First-principles data

crystal & symmetry & case & functional & remark & result \\
\hline
MgAl$_2$Nb$_6$C$_3$ & Cm & Cm order with 67% unlike pairs & r²SCAN+D3(BJ) & - & atomic volume 14.7 Å³/atom \\
La4Al3Cd & C2/m & - & OFR2 & doubtful: it includes the strain energy of another functional's geometry & ΔH$_f$ -0.42 eV/atom \\
Fe$_4$CoMn$_3$ & P4/mmm & - & HSE06 hybrid DFT & - & magnetic moment 3.27 Bohr magnetons per atom \\
Ga$_2$AlAs$_3$ & Cm & - & PET-OMat-S+D3(BJ) (machine-learned potential) & - & ΔH$_f$ -0.33 eV/atom \\
Au$_5$Al$_3$ & Cmmm & - & HSE06 hybrid DFT & doubtful: it includes the strain energy of another functional's geometry & ΔH$_f$ -0.27 eV/atom \\
Ti$_4$InP$_3$ & P6$_3$/mmc & - & r2SCAN meta-GGA & - & bulk modulus B 119 GPa \\
CaPdP & P6$_3$/mmc & +2% biaxial strain in the (10-10) plane & DFT-LDA & - & mean density of states in a window of roughly ±0.2 eV centred on E$_F$ 0.604 states/eV per atom \\
Ga$_2$AlP$_3$ & Cm & +2% biaxial strain in the (010) plane, other dimensions held & DFT (PBEsol) & - & CBM effective mass 0.28 m_e \\